We ran r²SCAN+rVV10 shifted to the HSE06 gap on In2SbP (space group Cm) and found that its calculated absorption onset relative to the band gap is 0.29 eV, its photon energy at which the direct absorption coefficient reaches 10 μm⁻¹ is 1.97 eV, its α at 589 nm (direct transitions only) is 12 per μm and its maximum theoretical PV efficiency for a 0.5-micrometer-thick absorber (direct absorption only) is 13.0 %. When cubic ScRuPdAl (space group F4̄3m) is calculated with r2SCAN, the mean atoms-in-molecules (AIM) charge on Sc is 1.56 e, the mean atoms-in-molecules (AIM) charge on Ru is -1.63 e, the mean atoms-in-molecules (AIM) charge on Pd is -1.46 e and the mean atoms-in-molecules (AIM) charge on Al is 1.53 e.